Within GGA-PBEsol, Hf4CuZn (space group P4/mmm) is found to have a single-crystal elastic constant C33 of 154.5 GPa, a single-crystal elastic constant C44 of 77.08 GPa, a ν (Hill average) of 0.310, a polycrystalline longitudinal elastic wave velocity vl of 3.938 km s⁻¹, a transverse elastic wave velocity in the polycrystal of 2.065 km s⁻¹ and a ΘD (elastic) of 259.7 K. Within PET-MAD-S 1.6 (machine-learned potential), In3Al2P3As2 (space group R3m) (under 6 GPa) is found to have a lowest zone-center optical phonon frequency (negative if imaginary) of 32.63 1/cm. Within HSE06+D3(BJ), Ge3Ga3Sb3SeS2 (space group P31m) ([11-20] axis strained uniaxially by +1%) is found to have a lowest zone-center optical phonon frequency (negative if imaginary) of 55.54 1/cm. K4Pt2Se3S (space group C2) was studied in r²SCAN, where its cell volume per atom equals 26.4 A^3/atom. Within DFT-LDA, alpha-Zn2V2O7 (space group C2/c) (+1.5% shear strain between [010] and [100]) is found to have a theoretical direct band gap of 2.609 eV. Within SOGGA, ScHfAg4 (space group P4/mmm) is found to have an E_form of -0.20 eV/atom. Within r2SCAN-L, HgMg3Se4 (space group P-43m) is found to have a cell volume per atom of 27.0 A^3/atom. Within LAK, Zr3S4Te2 (space group P3m1) (under biaxial strain of -2% in the (0001) plane) is found to have a mean density of states in a window of roughly ±0.2 eV centred on EF of 0.237 states/eV per atom.